DFT results

HSEsol predicts that vanadium(III) oxide (100) [C2/m] (thickness t = 14.9 Å) (remark: doubtful: it includes the strain energy of another functional's geometry) has a surface energy of 1.4 J/m2. DFT (PBEsol) gives a neutral vacancy on the Ni sublattice (site 4 of 4) in MnFePt2Ni4 [Pmm2] (32-atom supercell, elemental reference states) a formation energy of 2.0 eV. PET-OMAD-S (machine-learned potential) gives Ta3TiSi4 [Cmc21] a formation energy of -0.6 eV/atom. hybrid DFT (HSE06) predicts that the (110) surface of Ti2FePt [P4/mmm] (4.0 Å film) has a work function of 4.3 eV. hybrid DFT (HSE06) predicts that Zn4STe3 [I-42m] has a volume of 26 Å³/atom. DFT (r2SCAN) gives NbRh2Al3 [P4/mmm] a density of states within about 0.4 eV of the Fermi level of 0.353 states/eV per atom. DFT (LDA) gives Y5SbBi4 (100) [Immm] (thickness t = 8.8 Å) a work function of 4.2 eV. hybrid DFT (HSE06) gives Ag4CdHgSi2Se2Te6 [Cm] a volume of 30 Å³/atom. hybrid DFT (HSE06) predicts that the (110) surface of Mg3La4Co2 [P2/m] (13.2 Å film) has a density of states within about 0.2 eV of the Fermi level of 0.603 states/eV per atom. DFT (r2SCAN) gives Pb substituting for Ru in NbRu2Al [Fm-3m] (1 in 16) a density of states within about 0.4 eV of the Fermi level of 0.375 states/eV per atom. DFT (PBEsol) predicts that a neutral Ir-on-vanadium antisite defect in Y2VIr3 [R-3m] (cell size N_atoms = 24) has a density of states within about 0.4 eV of the Fermi level of 0.669 states/eV per atom. DFT (LDA) predicts that InGaBP3 (010) [Cm] (thickness t = 7.3 Å) has an electron affinity of 4.7 eV. DFT (LDA) gives K2Na2Ag2SbBi [Pm] a formation energy of -0.3 eV/atom. hybrid DFT (HSE06) predicts that Sc3Zr (110) [P4/mmm] (thickness t = 4.5 Å) has a density of states within about 0.2 eV of the Fermi level of 1.152 states/eV per atom. AM05 gives Sr9In3O2 [P-3m1] a density of states within about 0.4 eV of the Fermi level of 0.808 states/eV per atom. DFT (PBEsol) predicts that Pt2Ge [P31m] has a density of states within about 0.4 eV of the Fermi level of 0.248 states/eV per atom. hybrid DFT (HSE06) predicts that V2NbMoTe8 [Pmm2] (remark: doubtful: the cells may be in different spin or electronic states, so their differences needn't come from the stated change) has a net magnetic moment of 0.3 μB/atom. HSE06+D3(BJ) predicts that a 2D sheet of Bi5SbS4Te5 [Cm] (2 monolayers) (remark: doubtful) has an ionization energy of 6.0 eV. DFT (PBEsol) gives CaPd2GaGe (100) [P4/nmm] (thickness t = 6.2 Å) a work function of 3.9 eV. DFT (PBEsol) gives ZnGa2S2TeSe [P1] a volume of 24 Å³/atom. PET-MAD-S 1.6 (machine-learned potential) predicts that RhPd5 (110) [P4/mmm] (thickness t = 3.9 Å) has a surface energy of 1.9 J/m2. hybrid DFT (HSE06) predicts that a neutral vacancy on the N sublattice (next to 5 Ti and 1 V) in Ti2VCN2 [I4mm] (cell size N_atoms = 30) has a density of states within about 0.4 eV of the Fermi level of 0.320 states/eV per atom. DFT (LDA) gives a Ga-for-In substitution (site 3 of 3) in In3Se2S [C2/m] (1/18 substitution) a theoretical widest gap near the Fermi level of 1.025 eV and a theoretical gap between filled and empty levels of 1.025 eV. AM05 gives an Au-for-Ru substitution in La3Ru [Pnma] (1/8 substitution) (remark: doubtful: it includes the strain energy of another functional's geometry) a substitution energy of -0.9 eV.